Calculated properties

Q: What does DFT-PBE give for tetragonal Br2Cs2GeI4Pb (I4/mmm)?
A: The mean electron mass is 0.09 electron masses.

Task: estimate the vdW-DF-cx result for epsilon-MoO3.
Answer: mean electron mass 0.94 electron masses

Task: estimate the DFT (LDA) result for SnGeSSe (Pmc21).
Answer: mean electron mass 0.33 electron masses

Q: What does PBE+D3 give for monoclinic S3SeSn2 (Cm) (remark: doubtful)?
A: The mean electron mass is 0.36 electron masses.

Q: What does PBE+D3(BJ) give for SnZnSe2 (R3m) (remark: doubtful)?
A: The mean electron mass is 0.16 electron masses.

Q: What does PBE+D3(BJ) give for a 2D form of hexagonal MoSSe (P6_3mc) (1 layer thick) (remark: doubtful)?
A: The mean electron mass is 0.54 electron masses.

Q: What does PBE+D3(BJ) give for a 2D form of rhombohedral BiSbSe2Te (R-3m) (layer count 2)?
A: The mean electron mass is 0.10 electron masses.

Q: What does DFT (r2SCAN) give for rhombohedral MgTe5Zn4 (R3m)?
A: The mean electron mass is 0.12 electron masses.

Task: estimate the DFT (r2SCAN) result for triclinic Al4GaInO12Sc2 (P-1).
Answer: mean electron mass 0.40 electron masses

Q: What does GLLB-SC give for tetragonal Ge3Si2Sn (I-4m2)?
A: The mean electron mass is 0.21 electron masses.

Task: estimate the DFT (r2SCAN) result for monoclinic La2LuO6Y (Pm).
Answer: mean electron mass 1.26 electron masses

Q: What does DFT-PBEsol give for Cs2MgCdBr6 (P-3m1)?
A: The mean electron mass is 0.41 electron masses.

Q: What does GLLB-SC give for monoclinic Ge2N8SiSn3 (Pm)?
A: The mean electron mass is 0.23 electron masses.

Q: What does r²SCAN+D3(BJ) give for rhombohedral GeSiSn2 (R3m) (remark: doubtful: the gap is so narrow that the bands may be inverted)?
A: The mean electron mass is 0.02 electron masses.

Q: What does PBEsol+D3 give for AlB5P5N (P31m)?
A: The mean electron mass is 0.33 electron masses.

Task: estimate the DFT-PBEsol result for monoclinic GeHfO8TiZr (Pm).
Answer: mean electron mass 0.84 electron masses

Q: What does DFT-PBE give for rhombohedral GePt2SiZr2 (R3m)?
A: The mean electron mass is 1.16 electron masses.

Q: What does DFT (LDA) give for orthorhombic AlGa2InP4 (Amm2)?
A: The mean electron mass is 0.24 electron masses.

Task: estimate the PBEsol+D3(BJ) result for a 2D form of trigonal CuI (P3m1) (1 layer thick).
Answer: mean electron mass 0.36 electron masses

Task: estimate the DFT (r2SCAN) result for monoclinic In3N6ScY2 (Pm).
Answer: mean electron mass 0.30 electron masses

Q: What does DFT (r2SCAN) give for trigonal BaO9Sn3Sr2 (P-3m1)?
A: The mean electron mass is 0.22 electron masses.

Task: estimate the DFT (r2SCAN) result for a 2D form of orthorhombic MoO6W (Pmn2_1) (layer count 2).
Answer: mean electron mass 0.52 electron masses

Q: What does DFT-PBEsol give for rhombohedral Ga3O6Sc (R3)?
A: The mean electron mass is 0.32 electron masses.

Task: estimate the SCAN result for cubic CdO4Zn3 (P-43m).
Answer: mean electron mass 0.12 electron masses